Simulation summary

r2SCAN+U run on NiGaBO4 (Cmcm) finished: splitting between the top valence band and the next same-spin band = 0.27 eV